First-principles data

Compound; Space group; Method; Resistivity times mean free path along worst axis [×10⁻¹⁶ Ω m²]
Y2Pt3ZnGe4; P-4m2; r2SCAN; 20.4